Task: estimate the r²SCAN ΔSCF on r²SCAN+rVV10 geometries result for a surface Zn atom (bonded to 3 O, and to Br of the adsorbate; 1.1 Å below the adsorbate-free surface's top heavy atom; one of 2 alike) beside the adsorbed product of the step O-H* + SnBr4 → O-SnBr3* + HBr on (0001) face of wurtzite-structure ZnO after hydroxylation, carrying 5.6 OH bridges per nm² (adsorbed at a surface density of 0.92 × 10¹⁴ per cm²) (remark: its lab check passed, but had no case like this; the slab has an unscreened polarization field; the product may have lower forms).
Answer: final-state contribution to the Zn 2p3/2 core-level shift relative to the substrate peak 0.17 eV